DFT results

r²SCAN gives an O atom (bonded to 3 In and 1 Zn; 2.73 Å from the defect) at an O vacancy holding one H (charge +1; as H on metal; the missing O was bonded to 3 In and 1 Ga; nearest metals In at 2.1 Å, In at 2.2 Å, Ga at 2.3 Å, In at 2.3 Å and Ga at 3.3 Å) in InGaZnO4 in the amorphous phase (remark: such values missed their lab check; a learned potential made the glass) a quadrupole coupling C_Q of ¹⁷O of 1.20 MHz and a field-gradient asymmetry η of 0.89. LAK on r²SCAN geometries gives an O atom (bonded to 1 In and 2 Ga; 2.89 Å from the defect) at an O vacancy holding one H (charge -1; as H on metal; the missing O was bonded to 3 Ga; nearest metals Ga at 1.4 Å, In at 2.1 Å, Zn at 2.4 Å, Ga at 3.3 Å and Ga at 3.4 Å) in amorphous oxide with a metal composition of In:Ga:Zn = 1:3:2 (remark: such values missed their lab check; a learned potential made the glass; metals trap two of the electrons, and in HSE06 such forms are almost never as stable as charge +1) a quadrupole coupling C_Q of ¹⁷O of -5.17 MHz. LAK on r²SCAN geometries predicts that an O atom (bonded to 4 Zn at 1.97 to 2.02 Å) in amorphous In-Zn-O with In:Zn = 1:2 (pristine, quenched model 1) (remark: such values missed their lab check; a learned potential made the glass) has a quadrupole coupling C_Q of ¹⁷O of 2.48 MHz. r²SCAN predicts that an O atom (bonded to 2 In, 1 Ga and 1 Zn at 1.82 to 2.34 Å) in amorphous In-Ga-Zn oxide (In:Ga:Zn = 1:4:1) (defect-free, quenched sample 1) (remark: such values missed their lab check; a learned potential made the glass) has a quadrupole coupling C_Q of ¹⁷O of -3.82 MHz and a field-gradient asymmetry η of 0.74. LAK on r²SCAN geometries predicts that an O atom (bonded to 1 In and 3 Zn at 1.95 to 2.16 Å) in amorphous oxide with a metal composition of In:Ga:Zn = 1:1:2 (pristine, quenched model 6) (remark: such values missed their lab check; a learned potential made the glass) has a quadrupole coupling C_Q of ¹⁷O of -2.28 MHz. HSE06 on r²SCAN geometries predicts that an O atom (bonded to 2 In and 1 Ga; 3.29 Å from the defect) at an O vacancy (charge 0; the missing O was bonded to 3 In; nearest metals In at 1.8 Å, In at 2.0 Å, In at 2.0 Å, Ga at 3.2 Å and In at 3.6 Å) in amorphous In-Ga-O with In:Ga = 1:1 (remark: such values missed their lab check; a learned potential made the glass) has a quadrupole coupling C_Q of ¹⁷O of 3.91 MHz. r²SCAN gives an O atom (bonded to 3 In and 1 Ga at 1.84 to 2.53 Å) in amorphous oxide with a metal composition of In:Ga:Zn = 3:1:2 (pristine, quenched model 3) (remark: such values missed their lab check; a learned potential made the glass) a quadrupole coupling C_Q of ¹⁷O of -3.05 MHz and a field-gradient asymmetry η of 0.84. HSE06 on r²SCAN geometries predicts that an O atom (bonded to 2 In, 1 Ga and 1 Zn; 3.46 Å from the defect) at an O vacancy (charge +2; the missing O was bonded to 1 In and 2 Ga; nearest metals In at 2.1 Å, Ga at 2.6 Å, Ga at 2.7 Å, Zn at 3.2 Å and In at 3.3 Å) in amorphous oxide with a metal composition of In:Ga:Zn = 2:1:1 (remark: such values missed their lab check; a learned potential made the glass) has a quadrupole coupling C_Q of ¹⁷O of -2.63 MHz.